DFT results

With r2SCAN+SOC, we obtain for the neutral point defect V(Au) in Pd-Au-In compound Pd5AuIn3 [P63/mcm] (36-atom supercell, referenced to the pure elements) (remark: doubtful: it includes the strain energy of another functional's geometry) a formation energy of 0.8 eV. With r2SCAN meta-GGA, we obtain for the neutral point defect V(O) in NpOSe [P4/nmm] (24-atom supercell, referenced to the pure elements) a formation energy of 2.9 eV. Calculations on the neutral point defect Cs(i) in cesium iridium palladium oxide (Cs2IrPdO6) [P-3m1] (30-atom supercell, referenced to the pure elements) with HSE06 hybrid DFT (remark: not the ground state; doubtful: it includes the strain energy of another functional's geometry) yield a formation energy of 0.2 eV. With HSE06 hybrid DFT, we obtain for a neutral Sr interstitial in SrCa3Zn [Cm] (30-atom cell, from the pure elements) (remark: doubtful: it includes the strain energy of another functional's geometry) a formation energy of 1.3 eV. Calculations on the neutral point defect C(Ge) (site 2 of 3) in Ge3Si6C [Imm2] (50-atom supercell, referenced to the pure elements) with DFT-LDA (remark: doubtful: it includes the strain energy of another functional's geometry) yield a formation energy of 1.1 eV. With DFT-LDA, we obtain for the neutral point defect Sc(Al) in Sc6Al2CN [Fm-3m] (40-atom supercell, referenced to the pure elements) (remark: doubtful: it includes the strain energy of another functional's geometry) a formation energy of 3.1 eV. With DFT (PBEsol), we obtain for a neutral S-on-As antisite in a sheet of MnAsS4 (36-atom cell, from the pure elements) a formation energy of 1.2 eV. With TM, we obtain for the neutral point defect V(Zn) (next to 4 Rh, 3 Si and 4 Zn) in ordered Mg0.5Zn1.5RhSi [P3m1] (32-atom supercell, referenced to the pure elements) (remark: doubtful: it includes the strain energy of another functional's geometry) a formation energy of 1.9 eV.